DFT results

WMoSe2Te2 (P-6m2), +0.5% biaxial strain in the (0001) plane; PBE+D3(BJ); energy relative to the unstrained cell: 0.595 meV/atom; mean in-plane stress, positive in tension: 0.943 GPa
Ba2 O9 Sr1 Ti3 (Amm2); DFT (PBEsol); hole mass (harmonic mean over directions): 1.144 m_e
La1 N1 O2 Ti1 (Pmma); DFT (r2SCAN); electron effective mass: 0.50 m_e
S3 Sb1 Sc1, free-standing 2D crystal; hybrid DFT (HSE06); calculated smallest direct gap: 2.164 eV
As2 Ga3 P1 (Cm), -1% [010] uniaxial strain; MACE-MPA-0 (machine-learned potential); volume: 22.5 Å³/atom
Na3LiZn2S4 (Imm2), +2.4% uniaxial strain along [100]; DFT (PBEsol); volume: 19.7 Å³/atom
CrTi2HfN4 (Pmmm), -1% biaxial strain in the (001) plane; MACE-MPA-0 (machine-learned potential); volume: 9.7 Å³/atom
Al6 As1 Sb5 (Pm); DFT (PBE); hole mass (harmonic mean over directions): 0.189 m_e